First-principles data

ordered In0.5Al1.5NAs in P3m1, biaxially strained by +1% in the (11-20) plane; PBEsol; atomic volume 17.6 Å^3/atom
Nb3Ru6InGa2 in Immm; HSE06; highest zone-center phonon frequency of the computed cell 256.1 cm^-1
Ta2Fe3Mn in R-3m; HSE06; minimum optical phonon frequency ω_min at the Γ point (imaginary modes negative) 123.7 cm^-1
O in P4_2/mnm; GW (G0W0@HSE06); calculated band gap 8.99 eV